1. BaSbSe₂F (space group P2₁/c), Na replacing Ba (NaBa), substitution level 1/8: TASK calculated widest gap near the Fermi level 1.815 eV, calculated gap between filled and empty levels 0.000 eV
2. Fr₂AsP₂ (space group Fmmm), neutral missing P atom (VP), 30-atom supercell, referenced to the pure elements: hybrid DFT (HSE06) (remark: doubtful: it includes the strain energy of another functional's geometry) defect formation energy 1.67 eV